Mg₂SnCa₂Se₅ (space group I4mm) was studied in HSE06 (remark: doubtful: it includes the strain energy of another functional's geometry), where its ΔHf equals -1.46 eV atom⁻¹.
TlCrIO6 (space group C2) (spins up-up-down) was studied in PBEsol, where its highest spin moment of any atom equals 1.767 μ_B and its relative energy (ferromagnetic start = 0) equals -33.55 meV per Cr atom.